Computed values

With r2SCAN+rVV10, we obtain for (100)-(2×1) Si₀.₅Ge₀.₅ with a single H on each dimer atom, after trading 6.5 H per nm² for F (1.23 nm² supercell) (remark: a rebuilt layer, which a real surface needn't reach; from a provisional projection; one random arrangement of the alloy) a mean back-bond ICOHP before the modification step for surface silicon that takes up 1 added F (only bonds to germanium and silicon that remain intact) of -5.37 eV and a mean back-bond ICOHP after the modification step for surface silicon bearing 1 added F (intact bonds to germanium and silicon only) of -5.51 eV.